[SevenNet-l3i5 (machine-learned potential)] Al2Cd3S5Se in R3, No. 146 (remark: without LO-TO splitting): top optical phonon = 424 cm-1
[TASK] AlCu2BS4 in Aem2, No. 39: mean electron mass = 0.47 m_e
[DFT-LDA] cubic perovskite NbBaO3 in Pm-3m, No. 221, +1% equibiaxial strain in (110): density of states within about 0.2 eV of the Fermi level = 0.251 states/eV per atom
[DFT (PBEsol)] Pt2Ni3Ge4 (platinum nickel germanide) in P3m1, No. 156: volume = 14.5 Å³/atom
[r2SCAN meta-GGA] Fe4Ir8In3Ga intermetallic in Pm-3m, No. 221: net moment = 1.12 μB/atom
[HSE06 hybrid DFT] IrRh2CoAl4 intermetallic in R-3m, No. 166 (remark: doubtful: it includes the strain energy of another functional's geometry): energy of formation = -1.08 eV/atom
[HSE06 hybrid DFT] Ga2AlN2Sb in Imm2, on the lattice of Ga2AlN2As: density of states within about 0.2 eV of the Fermi level = 0.156 states/eV per atom
[DFT-LDA] HfTaSnTe6 in P3m1: density of states within about 0.2 eV of the Fermi level = 0.542 states/eV per atom
[r2SCAN meta-GGA] Ge7Si6C3 in R3m: energy of formation = 0.41 eV/atom
[r2SCAN meta-GGA] Mo3Si2 (molybdenum silicide) in P4/mbm, No. 127: calculated band gap = 0.00 eV
[r2SCAN meta-GGA] MgSnSb2 in I-42d: volume = 34.8 Å³/atom
[r2SCAN meta-GGA] PuO (plutonium oxide) in R-3m, No. 166, under uniaxial strain of +2.4% in the [1-100] direction, other dimensions fixed: largest spin moment on one atom = 5.025 μB
[CHGNet 0.3.0 (machine-learned potential)] lead zinc tungstate in Fm-3m, No. 225: volume = 13.4 Å³/atom
[DFT (PBEsol)] Hf4NbN4 in I4/m (remark: without LO-TO splitting): top optical phonon = 588 cm-1
[DFT (PBEsol)] BaZrHf2O7 (barium zirconium hafnium oxide) in C2, No. 5 (remark: doubtful): mean electron mass = 0.89 m_e
[r2SCAN meta-GGA] Au2Ge (gold germanide) in Fm-3m, No. 225: mean distance to the nearest neighbour = 2.660 Å, lattice constant a = 6.143 Å, mean distance from the Ge site to its 8 nearest neighbours = 2.660 Å